Computed values

| crystal | space group | case | method | result |
|---|---|---|---|---|
| SnPt$_{5}$ | Cmmm, orthorhombic | neutral Sn vacancy, supercell size: 36 atoms | TM | density of states within about 0.4 eV of the Fermi energy 0.846 states/eV per atom |
| Co$_{3}$Fe$_{6}$Y$_{2}$Lu | R-3m, rhombohedral | - | PBEsol | magnetic moment 1.27 Bohr magnetons per atom |
| ZnVO3 | Cmcm | (010) surface, 15.2 Å film | HSE06 | largest on-site spin moment 0.788 μ_B |
| (1 0 1) Ag$_{4}$RhSc$_{5}$ surface | P4/mmm, tetragonal | 6.5 Å slab | MACE-MPA-0 (machine-learned potential) | specific surface energy 1.23 J/m2 |